Formula & System & Functional & Remark & Result \\
\hline
amorphous SiO$_{2}$ film surface with an areal OH density of 4.1/nm² & reaction O-H* + MoCl5 → O-MoCl4* + HCl at a full inhibitor layer of butyl(dimethylamino)dimethylsilane (bound by SiMe2(nBu)(NMe2) + H* → SiC6H15* + C2H7N; 2.1 per nm²), 1.45 nm² supercell, gas pressure 10 Pa & transition-state theory on optB88-vdW//r²SCAN+rVV10 & not checked against measurements; from a constrained structure, not a true saddle; one patch of a glass that a learned potential made; the slab has a lower form; with estimated vibrations & log10(r$_{net}$ / s⁻¹) per site at 250 °C, competing reactions neglected -4.6; log10(r$_{net}$ / s⁻¹) per site at 400 °C, competing reactions neglected -3.7; log10(r$_{net}$ / s⁻¹) per site at 550 °C, competing reactions neglected -3.1 \\
clean (110) surface of tungsten & reaction HfCp(OMe)3 → C8H13HfO3* + H* (by C-H scission; HfCp(OMe)3 = (cyclopentadienyl)trimethoxohafnium) at a full inhibitor layer of butanethiol (bound by BuSH → C4H9* + S* + ½ H2; 2.7 per nm²), less one molecule per cell,, 1.48 nm² supercell, gas pressure 10 Pa & transition-state theory on optB88-vdW//r²SCAN+rVV10 & not checked against measurements; assumes that the H is carried off; with estimated vibrations & log10(r$_{net}$ / s⁻¹) per site at 150 °C, competing reactions neglected 4.1; log10(r$_{net}$ / s⁻¹) per site at 250 °C, competing reactions neglected 3.8; log10(r$_{net}$ / s⁻¹) per site at 350 °C, competing reactions neglected 2.3 \\
amorphous HfO$_{2}$ film surface with an areal OH density of 6.7/nm² & reaction Hf(NMe2)4 → HfC8H24N4(H)* (in which the surface's O-H bond parts, with what it took from the surface in brackets; Hf(NMe2)4 = tetrakis(dimethylamido)hafnium) at a full inhibitor layer of hexamethyldisilazane (bound by SiMe3(NHSiMe3) + H* → SiC3H9* + SiC3H11N; 2.5 per nm²), less one molecule per cell,, 1.19 nm² supercell, gas pressure 10 Pa & transition-state theory on ωB97M-V//r²SCAN+rVV10 & not checked against measurements; a product has no bond to the surface, and might desorb; one patch of a glass that a learned potential made; the product can fall back, so it assumes a further step that takes 1 s; with estimated vibrations & log10(r$_{net}$ / s⁻¹) per site at 150 °C, competing reactions neglected -9.0; log10(r$_{net}$ / s⁻¹) per site at 250 °C, competing reactions neglected -11.3; log10(r$_{net}$ / s⁻¹) per site at 350 °C, competing reactions neglected -12.8 \\
clean (0001) surface of ruthenium & reaction Hf(OtBu)4 → C16H35HfO4* + H* (by C-H scission; Hf(OtBu)4 = tetrakis(tert-butoxo)hafnium) at a full inhibitor layer of butanal (bound by butanal → C4H7O* + ½ H2; 3.8 per nm²), 1.57 nm² supercell, gas pressure 10 Pa & transition-state theory on rev-vdW-DF2//r²SCAN+rVV10 & not checked against measurements; assumes that the H is carried off; the inhibitors move aside, over an unknown barrier; with estimated vibrations & log10(r$_{net}$ / s⁻¹) per site at 150 °C, competing reactions neglected -15.4; log10(r$_{net}$ / s⁻¹) per site at 250 °C, competing reactions neglected -13.5; log10(r$_{net}$ / s⁻¹) per site at 350 °C, competing reactions neglected -12.3 \\
amorphous Al$_{2}$O$_{3}$ film surface with an areal OH density of 7.2/nm² & reaction FC6H4NH2* → FC6H4NH2 at a full inhibitor layer of FC6H4NH2 (bound by FC6H4NH2 + OH* → C6H5NF* + H2O; 3.6 per nm²), surface cell area 1.11 nm² & transition-state theory on ωB97M-V//r²SCAN+rVV10 & r2SCAN+rVV10 missed its lab check on layers' densities and losses; no saddle was found; one patch of a glass that a learned potential made; the loss may only thin the layer; the slab has a lower form; with estimated vibrations & log10(r$_{net}$ / s⁻¹) per site at 150 °C, competing reactions neglected 1.1; log10(r$_{net}$ / s⁻¹) per site at 250 °C, competing reactions neglected 4.5; log10(r$_{net}$ / s⁻¹) per site at 350 °C, competing reactions neglected 6.8; log10(r$_{net}$ / s⁻¹) per site at 450 °C, competing reactions neglected 8.4 \\
amorphous Si$_{3}$N$_{4}$ film surface with NH$_{2}$ and NH site densities of 4.3 and 4.3 nm⁻², respectively & reaction [C2H3O2]* + MoF6 → F* + [C2H3O2]MoF5 at a full inhibitor layer of acetic acid (bound by AcOH + NH2* → C2H3O2* + NH3; 4.3 per nm²), less one molecule per cell,, 1.16 nm² supercell, gas pressure 10 Pa & transition-state theory on rev-vdW-DF2//r²SCAN+rVV10 & not checked against measurements; a higher saddle may lie on the way; an unconfirmed saddle; its edge-sharing tetrahedra may be unusually reactive; one patch of a glass that a learned potential made; the by-product is still bonded; the slab has a lower form; with estimated vibrations & log10(r$_{net}$ / s⁻¹) per site at 250 °C, competing reactions neglected -7.5; log10(r$_{net}$ / s⁻¹) per site at 400 °C, competing reactions neglected -5.9; log10(r$_{net}$ / s⁻¹) per site at 550 °C, competing reactions neglected -4.8 \\